Calculated properties

Crystal  Case  Theory  Remark  Mass-weighted displacement ΔQ between the charge states (0/-1) [amu^½ Å]  Largest displacement of an atom between the charge states (0/-1) [Å]
m-HfO2  vacancy–Sn defect pair (V_O–Sn_Hf), on O bonded to 3 Hf at 2.08 Å on average, magnetization 0 μB per cell at charge 0 and 1 μB per cell at charge -1  r2SCAN  -  3.10  0.33
β-Si3N4  Fe at an interstitial site (Fe_i), spin-polarized, total moment 2 μB at charge state 0 and 3 μB at charge state -1, not the lowest-energy structure but a metastable one at charge state -1  HSE06  -  3.60  0.53
Si  substitutional Au (Au_Si), total magnetic moment 1 μB for q = 0 and 0 μB for q = -1  r2SCAN  the spin is unsure  1.44  0.08
α-quartz SiO2  substitutional Nb on the Si site (Nb_Si), total magnetic moment 1 μB for q = 0 and 2 μB for q = -1  DD-r2SCAN  -  2.78  0.29